First-principles data

Compound; Case; Theory; Remark; Isotropic ¹⁷O hyperfine coupling [MHz]; Principal ¹⁷O hyperfine value (smallest in size) [MHz]; Principal ¹⁷O hyperfine value (middle in size) [MHz]; Principal ¹⁷O hyperfine value (largest in size) [MHz]
low-density amorphous InGaZnO₄ (5.53 g/cm³); "O atom (neighbours Ga at 1.86 Å (which has 4 O), In at 2.10 Å (4 O), In at 2.12 Å (5 O); 2.66 Å from the defect) at an O vacancy holding one H (charge 0; as H on metal; the missing O was bonded to 1 In, 1 Ga and 1 Zn; nearest metals Ga at 1.7 Å, Zn at 2.2 Å, In at 2.3 Å, Ga at 2.8 Å and Ga at 3.3 Å)"; LAK on r2SCAN geometries; "not checked against measurements; a learned potential made the glass; it may ionize in a larger cell; this form is never the stable one in HSE06"; -79.0; -68.0; -68.0; -101
amorphous form of Ga₂O₃; "O atom (neighbours Ga at 1.86 Å (which has 4 O), Ga at 1.93 Å (5 O), Ga at 2.02 Å (5 O); 2.68 Å from the defect) at an O vacancy with one H 2.9 Å away (charge 0; as H on metal; the missing O was bonded to 3 Ga; the metals nearest to the vacant site are Ga at 1.4 Å, Ga at 1.8 Å, Ga at 2.6 Å, Ga at 3.4 Å and Ga at 3.5 Å)"; HSE06 on r2SCAN geometries; "not checked against measurements; a learned potential made the glass; this form is never the stable one in HSE06"; -85.0; -61.0; -62.0; -131